First-principles data

A (010) slab of CuSr2Ge2 (roughly 9 angstroms thick, using the ordered phase's crystallographic axes, outermost strontium atoms replaced by barium) was studied in DFT-HSE06, where its electron work function equals 2.61 eV. Substitutional W on the Ti site (site 3 of 3) in PdTi5 (space group Cmmm, no. 65) (x_W = 5%) was studied in DFT-HSE06, where its near-Fermi-level density of states (DOS, window half-width ≈ 0.4 eV) equals 0.750 states/eV per atom. A neutral N vacancy (next to 3 Nb and 3 Ta) in ZrTa2NbN4 (space group P-6m2) (32-atom cell, from the pure elements) was studied in PET-OMAD-S (machine-learned potential), where its formation energy equals 2.35 eV. Within DFT-r2SCAN, the (010) surface of MnOF2 (space group P21/c) (9.8 Å film) is found to have an average nearest-neighbour interatomic distance of 1.780 Å, a distance between the top and bottom atomic planes of the slab of 8.753 Å and a shortest interatomic distance of 1.277 Å. Within PET-MAD-S 1.6 (machine-learned potential), RhKSe2 (space group P-3m1, no. 164) is found to have a formation energy of -0.88 eV per atom. Within DFT-PBEsol, substitutional Mo on the Ta site in TiSi3TaC5 (space group P3m1, no. 156) (1 of 4 replaced) is found to have an energy of substitution of 0.75 eV. Substitutional Ga on the Sn site (next to 4 Si) in Sn3Ge3Si2 (space group Pmm2, no. 25) (1 of 12 replaced) was studied in DFT-HSE06, where its computed E_LUMO − E_HOMO equals 0.000 eV. Within DFT-HSE06, Mn substituting for Si in Zn2SiO4 (space group I-42d) (1 in 4) is found to have a computed E_LUMO − E_HOMO of 2.005 eV, a total spin magnetic moment of the cell of 3 μB and a maximum spin magnetic moment on a single atom of 2.790 μB. Within DFT-PBEsol, CoFeVTi (110) (space group F-43m, no. 216) (8.2 Å thick layer) is found to have a computed energy gap of 0.00 eV. AlFe3Ge (10-11) (space group R-3m, no. 166) (8.4 Å thick layer) was studied in DFT-PBEsol, where its total magnetic moment per atom equals 0.96 μ_B/atom. Within BLYP, AgSb3Te4 (space group I4/mmm) is found to have a near-Fermi-level density of states (DOS, window half-width ≈ 0.4 eV) of 0.474 states/eV per atom. The (001) surface of CaSnF6 (space group Fm-3m) (8.4 Å film) was studied in DFT (LDA) (remark: doubtful: it includes the strain energy of another functional's geometry), where its surface energy σ equals 0.37 J/m^2.